Within r2SCAN, BaHfN$_2$ [P4/nmm] is found to have a mass per unit volume of 7.96 g/cm³ and a signed distance to the hull of all other phases (positive above) of -115 meV atom⁻¹.
C40 NbSi2 [P6422] was studied in PBE, where its mass per unit volume equals 5.60 g/cm³, its signed distance to the hull of all other phases (positive above) equals -190 meV atom⁻¹, its cohesive energy equals 5.93 eV/atom and its D(E$_F$) equals 0.39 per eV per atom. Experiment gives NbSi2 (P6422) a density of 5.5 g/cm³ (hexagonal).
Hf$_2$NbTe$_2$Ti [P4mm] was studied in r2SCAN+rVV10, where its mass per unit volume equals 9.04 g/cm³, its signed distance to the hull of all other phases (positive above) equals 55 meV atom⁻¹, its cohesive energy equals 5.55 eV/atom and its D(E$_F$) equals 0.48 per eV per atom.
Within r2SCAN, SiTaTi [P4/nmm] is found to have a mass per unit volume of 9.15 g/cm³, a signed distance to the hull of all other phases (positive above) of 75 meV atom⁻¹, a cohesive energy of 6.38 eV/atom and a D(E$_F$) of 0.43 per eV per atom.
Within r2SCAN, LaLuSe$_2$Te [Cmcm] is found to have a mass per unit volume of 6.80 g/cm³ and a cohesive energy of 5.13 eV/atom.
AuCl$_3$Li$_2$ [R-3m] was studied in r2SCAN+rVV10, where its mass per unit volume equals 4.58 g/cm³, its signed distance to the hull of all other phases (positive above) equals 26 meV atom⁻¹ and its cohesive energy equals 3.34 eV/atom.
α′-NaO$_5$V$_2$ was studied in r2SCAN, where its mass per unit volume equals 3.51 g/cm³, its signed distance to the hull of all other phases (positive above) equals -19 meV atom⁻¹ and its cohesive energy equals 5.65 eV/atom. Measurements on NaO5V2 (α', Pmn21) find a density of 3.42 g/cm³ (directly measured density).
Ir$_7$Sc$_4$Si$_6$ [Im-3m] was studied in PBE, where its mass per unit volume equals 10.74 g/cm³, its signed distance to the hull of all other phases (positive above) equals -58 meV atom⁻¹, its cohesive energy equals 6.65 eV/atom and its D(E$_F$) equals 0.42 per eV per atom.